Calculated properties

Within HISS, the chlorine-on-oxygen substitutional defect in InGaZnO4 (amorphous, low density, 5.24 g/cm³) (site: O, original coordination: 2 Ga (1.86, 1.90 Å) + 2 Zn (2.03, 2.27 Å), Fermi level: CBM, reference states: ½Cl2 and ½O2) (remark: a learned potential made the glass; not checked against measurements; one site in one model; the ion has left its site, so it's more like an interstitial near a neutral vacancy; a lower form of another sort isn't counted) is found to have a formation energy in charge state -1 of 2.46 eV.
Within optB88-vdW//rev-vdW-DF2, Ru(cyclo[CCHCHCHCH]) adsorbed on Ru(0001) precovered with 3.9 CN per nm² (cell cross-section 1.02 nm^2) (remark: the same calculation in rev-vdW-DF2 missed its lab check on clean surfaces) is found to have a reaction energy of formation from solid ruthenium, gaseous CH4 and gaseous H2 of 5.21 eV.
N occupying the oxygen site in amorphous 1:3:2 In-Ga-Zn oxide (O site originally coordinated by two Ga (1.86, 1.89 Å) and one In (2.19 Å), Fermi level at the CBM, referenced to ½N2 and ½O2) was studied in DFT-HSE06 (remark: a learned potential made the glass; not checked against measurements, and a related check on crystals missed; a single hole may be bound too weakly; one site in one model), where its formation energy in charge state 0 equals 5.11 eV.
cyclo[C(CH2CH3)(O)CHCHCHCHCH] adsorbed on Mo(110) was studied in RPBE//rev-vdW-DF2 (remark: the same calculation in rev-vdW-DF2 missed its lab check), where its reaction energy to form it from the gases CH4, H2O and H2 equals 8.12 eV.